crystal, system, functional, remark, transition level above valence band of amorphous InGaZnO4 (+3/+2) [eV]
interstitial Ga near the interface of amorphous SiO2 on amorphous InGaZnO4 (model 2), "depth of 2.3 Å in amorphous SiO2 from interface 2, 4 O neighbor(s) in charge state +3, 1 O neighbor(s) in charge state +1", DFT (r2SCAN), one site in one model; one charge is only metastable; not converged with the cell's size; its depth differs with its charge; the same calculation in HSE06 missed its lab check, 1.86